First-principles data

Pt on the Ti site (site 1 of 2) in BaTiO3 (barium titanium oxide) (C222_1, orthorhombic) (1 in every 6 substituted) was studied in DFT (PBEsol), where its lattice constant a equals 5.701 Å, its lattice constant b equals 9.871 Å, its lattice constant c equals 13.87 Å, its mean distance from the doped site to its 6 nearest neighbours equals 2.004 Å and its change in volume per atom equals -0.065 %.

Pb on the In site (site 3 of 3) in In3GaSe4 (Cm, monoclinic) (1 in every 12 substituted) was studied in r²SCAN+D3(BJ), where its lattice constant a equals 8.009 Å, its lattice constant b equals 33.42 Å, its lattice constant c equals 3.964 Å, its mean distance from the doped site to its 4 nearest neighbours equals 2.815 Å and its change in volume per atom equals 1.232 %.

The (11-20) facet of TiRhZn (P-3m1, trigonal) (d_slab = 4.3 Å) was studied in hybrid DFT (HSE06) (remark: doubtful: the average over energy may be far from the value at the Fermi level itself, and can even change the other way), where its density of states within about 0.2 eV of the Fermi level equals 0.454 states/eV per atom.

Within r²SCAN+D3(BJ)-ATM, a neutral missing N atom in NaSr4B3N6 (Im-3m, cubic) (28-atom simulation cell) is found to have a net spin moment of the cell of 0.976 μB and a largest spin moment on one atom of 0.084 μB.

Si substituting for O (next to 2 Mg and 2 Mo) in Mg2Mo3O8 (P63mc) (1 in 16) was studied in DFT (PBEsol) (remark: doubtful: the cells may differ in a second way, such as a distortion that only some of them made, so their differences needn't come from the stated change), where its substitution energy equals 4.41 eV.

Neutral In on the As site (next to 4 Ga) in In4Ga2P3As3 (P-4m2, tetragonal) (24-atom supercell, referenced to the pure elements) was studied in DFT-LDA (remark: doubtful: it includes the strain energy of another functional's geometry), where its defect formation energy equals 2.00 eV.

Within hybrid DFT (HSE06), a slab model of the (10-10) surface of Mg6La2Ge3 (approximately 7 Å thick, indexed in the ordered unit cell, with Sn on the outermost Ge sites) is found to have a calculated band gap of 0.00 eV.

Ga on the Au site in PdAuO2 (P6_3/mmc, hexagonal) (1 in every 8 substituted) was studied in DFT (r2SCAN), where its density of states within about 0.4 eV of the Fermi level equals 0.541 states/eV per atom.

Cs2CeIBr5 (Cm, monoclinic) was studied in SOGGA, where its volume equals 37.6 Å³/atom.

A neutral Ga-on-Ti antisite in Ti3Ga (Pm-3n) (32-atom cell) was studied in HISS, where its density of states within about 0.4 eV of the Fermi level equals 0.786 states/eV per atom.

The (110) facet of Rb2NbF2Br4 (C2/m, monoclinic) (d_slab = 11.9 Å) was studied in WC (remark: doubtful: a missing or small moment may come from starting with too little spin, or none), where its work function equals 3.86 eV.

Within DFT (r2SCAN), Te on the Se site in Ag2CdSiS2Se2 (C2, monoclinic) (1 in every 8 substituted) is found to have a substitution energy of 0.57 eV.

BaGeP2 (I-42d, tetragonal) was studied in hybrid DFT (HSE06), where its lattice constant a equals 7.188 Å, its lattice constant c equals 8.012 Å, its density equals 4.362 g/cm³, its mean distance to the nearest neighbour equals 2.559 Å and its shortest distance between two atoms equals 2.335 Å.

The (010) surface of CaAgGe2 (P21/m) (8.5 Å film) was studied in HISS, where its calculated band gap equals 0.00 eV.

HfNb2Al4 (I4/mmm, tetragonal) was studied in DFT (PBEsol), where its density of states within about 0.4 eV of the Fermi level equals 0.428 states/eV per atom.

Within PET-OMat-S (machine-learned potential), In on the Ga site (site 2 of 2) in Ga3AlP4 (I-42m, tetragonal) (1 in every 15 substituted) is found to have a substitution energy of 0.50 eV.

Co2Si (Pnma) was studied in DFT (PBEsol), where its net moment equals 0.14 μB/atom.

A neutral missing Cs atom (10-fold site) in Cs3CdBr5 (I4/mcm, tetragonal) (36-atom simulation cell) was studied in hybrid DFT (HSE06), where its calculated widest gap near the Fermi level equals 4.595 eV, its calculated gap between filled and empty levels equals 0.000 eV, its net spin moment of the cell equals 1 μB and its largest spin moment on one atom equals 0.219 μB.

Within HSE12s, Sc4AgAl3 (Pmmm, orthorhombic) is found to have a density of states within about 0.4 eV of the Fermi level of 0.493 states/eV per atom.

Within DFT (PBEsol), Y substituting for Pd in L12 FePd3 (Pm-3m) (1 in 24) is found to have a substitution energy of -1.00 eV.

Within SevenNet-0 (machine-learned potential), Pd on the Bi site in Bi2O2Te (bismuth oxytelluride) (I4/mmm, tetragonal) (1 in every 10 substituted) is found to have a substitution energy of 0.63 eV.

Within PBEsol+DMFT, Hf on the Ti site (site 2 of 2) in Ca3LaTi4O12 (Pm, monoclinic) (1 in every 8 substituted) is found to have a largest lasting moment of a d shell in the paramagnet of 0.144 μB and a largest instantaneous moment of a d shell of 1.205 μB.

Within MVS, the (11-20) facet of VFe4AlSi2 (R-3m, rhombohedral) (d_slab = 3.9 Å) (remark: doubtful) is found to have a largest spin moment on one atom of 2.739 μB.

Within hybrid DFT (HSE06), Si on the Cu site in B2 PdCu (6.25% Si doping) is found to have a density of states within about 0.4 eV of the Fermi level of 0.214 states/eV per atom.